Calculated properties

At the hybrid DFT (HSE06) level, Li2CeNpS4 (#10) shows a computed E_g of 1.42 eV. At the hybrid DFT (HSE06) level, UTe2Cl2 (#12) shows a computed E_g of 0.54 eV. According to DFT (r2SCAN), LaRe2Si2 (#74) has a computed E_g of 0.00 eV. According to hybrid DFT (HSE06), KPbYBr6 (#163) has a computed E_g of 4.99 eV. According to hybrid DFT (HSE06), MnTiTaO6 (#102) has a computed E_g of 2.65 eV. According to hybrid DFT (HSE06), Ba2CdNpO6 (P21/c) has a computed E_g of 3.68 eV. According to hybrid DFT (HSE06), RbZnBP2O8 (#2) has a computed E_g of 6.99 eV. At the hybrid DFT (HSE06) level, RbK4I4Br (#87) shows a computed E_g of 5.01 eV.